Experiment gives O2Si (amorphous) an ionisation energy of 9.4 eV. The (0001) surface plane of α-quartz O$_2$Si (P3$_2$21) (film thickness 9.1 Å) was studied in PBEsol, where its ionisation energy equals 8.36 eV.
Within SCAN, the (1 0 0) surface plane of O$_2$Zr (P4$_2$/nmc) (film thickness 10.7 Å) is found to have an ionisation energy of 5.88 eV.
Within PBE, a 2D form of MoS$_3$Se$_3$W$_2$ (remark: doubtful) is found to have an ionisation energy of 5.28 eV.
A 2D form of S$_6$Sn$_2$Zr was studied in HSE03, where its ionisation energy equals 7.17 eV.
Within LDA, the (11$\bar{2}$0) surface plane of AlBN$_2$ (P3m1) (film thickness 5.7 Å) is found to have an ionisation energy of 5.38 eV.
Within HSE06@PBE, the (11$\bar{2}$0) surface plane of CuPt-ordered GaP$_{0.5}$As$_{0.5}$ (R3m) (film thickness 4.0 Å) is found to have an ionisation energy of 5.83 eV.
A sheet of CdZnCl4 (C2/m) (1 layer) was studied in PBEsol+D3(BJ), where its ionisation energy equals 7.89 eV.
Within PBE+D3(BJ), a 2D form of As$_2$O$_9$Si$_3$ (P6$_3$/m) (thickness of 2 layers) is found to have an ionisation energy of 6.57 eV.
The (010) surface of InGa3As3Sb (Cm) (10.4 Å film) was studied in PBEsol, where its ionisation energy equals 4.84 eV.
The (11$\bar{2}$0) surface plane of AlAs$_2$B (R3m) (film thickness 9.3 Å) was studied in HSE06, where its ionisation energy equals 5.35 eV.
Within HSE03, a 2D form of β-OPb (Pbcm) (thickness of 2 layers) is found to have an ionisation energy of 5.26 eV.
The (0 0 1) surface plane of sellaite (F$_2$Mg) (film thickness 10.7 Å) was studied in PBEsol, where its ionisation energy equals 7.82 eV.
The (11-20) surface of MgCdSe2 (P3m1) (4.3 Å film) was studied in HSE06@PBE, where its ionisation energy equals 6.80 eV.
Within PBE+D3, the (0001) surface plane of phenacite-type Ge$_3$N$_4$ (film thickness 7.8 Å) is found to have an ionisation energy of 5.75 eV.
The (10-11) surface of Mg3P2 (P-3m1) (12.5 Å film) was studied in optB88-vdW, where its ionisation energy equals 5.91 eV.
Within PBEsol, the (10$\bar{1}$1) surface plane of rosiaite-type O$_6$Sb$_2$Sr (film thickness 7.0 Å) is found to have an ionisation energy of 6.66 eV.